crystal  symmetry  case  method  remark  result
As3SSc4  Cmmm  -1% (001) biaxial strain  r2SCAN+SOC  -  cell volume per atom 19.5 Å³/atom
Br2ClY  P1  -  r²SCAN  doubtful  effective mass of electrons 1.82 m0
Na2CsNbO4  I-42m  -2% biaxial strain in the (001) plane  HSE  -  lowest zone-centre optic mode frequency (negative when imaginary) 85.54 cm⁻¹
CoGeIrMn  F-43m  under an applied pressure of 12 GPa  HISS  -  average DOS within approximately ±0.2 eV of the Fermi level 0.210 states/eV per atom; near-EF spin polarization 42.57 %; max. atomic spin moment ms 3.897 μB